DFT results

[r2SCAN] Ca2CuAuAs2 in P-6m2, #187: average volume per atom = 21.3 Å³ per atom
[r2SCAN] RbMnScS3 in Cmcm, #63: average volume per atom = 24.2 Å³ per atom
[r2SCAN+U] Ba2TmMoO6 in I4/mmm, #139: average volume per atom = 14.6 Å³ per atom
[r2SCAN] Sr3Pd8Au in R-3m, #166: average volume per atom = 19.6 Å³ per atom
[r2SCAN+rVV10] Tl3Y3UTe8 in R-3m: average volume per atom = 36.1 Å³ per atom
[r2SCAN+rVV10] C13H18BF4NO2 in P21, #4: average volume per atom = 8.8 Å³ per atom
[r2SCAN+rVV10] C3H2O4 in P41212, #92: average volume per atom = 10.5 Å³ per atom
[r2SCAN] GdRuGa3 in Pm-3m, #221: average volume per atom = 17.6 Å³ per atom